compound & space group & system & method & magnetic moment of W [μB] & relaxation volume [Å³] & shortest W-Si distance [Å] & shortest W-Mo distance [Å] \\
\hline
moly disilicide & I4/mmm, #139 & additional atom of tungsten, kick-out configuration on an Mo site & r2SCAN & 0 & 28.2 & 2.46 & 2.48 \\